formula	system	theory	remark	s-projected atomic spin population (PAW sphere) [electrons]	p-orbital spin population in the atom's PAW sphere [electrons]	n_d↑ − n_d↓ in the atom's PAW sphere [electrons]
low-density amorphous structure of InGaZnO4 at 5.24 grams per cubic centimetre	In atom (neighbours O at 2.10, 2.21, 2.27, 2.27, 2.27 and 2.43 Å; H at 2.31 Å; nearest metal Zn at 3.01 Å; 2.31 Å from the defect) at an O vacancy with one H 4.1 Å away (charge 0; as H on metal; the missing O was bonded to 2 In and 1 Zn; the metals nearest to the vacant site are In at 1.8 Å, In at 1.9 Å, Zn at 2.2 Å, Zn at 2.5 Å and In at 3.5 Å)	HSE06 on r2SCAN geometries	a learned potential made the glass; this form is never the stable one in HSE06	0.006	0.003	0.001